Cd4SnSe5 (I4/mmm), +1% uniaxial strain along [110] / HISS / volume 23.7 Å³/atom
cubic La₄Ni₃PtBi₄ (P-43m) / HISS+SOC / volume 25.5 Å³/atom
rhombohedral Mg₂Ga₂O₅ (R3m) / DFT-PBEsol / volume 11.0 Å³/atom
CsIrTe2 (P63/mmc) / DFT (r2SCAN) / volume 30.9 Å³/atom